Calculated properties

β-Si3N4 (space group P63/m), Si on N's site next to Ti on Si's site, in its lowest form at each charge; HSE06 hybrid DFT (remark: a charge isn't stable at this strain; not checked against measurements); E_form(ε_biax = -2%) − E_form(ε_biax = 0), (001) plane, q = +1, EF = EV: 1159 meV
monoclinic hafnium oxide, complex of La on the Hf site and Nb on the Hf site, global-minimum configuration found for each charge state; HSE06 hybrid DFT (remark: the supercell may bias an open shell's anisotropy; it may have changed its form; not checked against measurements); E_form(ε_biax = -2%) − E_form(ε_biax = 0), (001) plane, q = -1, EF = EV: 511 meV
gallium nitride (GaN), complex of B on the Ga site and Ca on the Ga site, global-minimum configuration found for each charge state; HSE06 hybrid DFT (remark: it may have changed its form; not checked against measurements); E_form(ε_biax = -2%) − E_form(ε_biax = 0), (001) plane, q = -1, EF = EV: -52 meV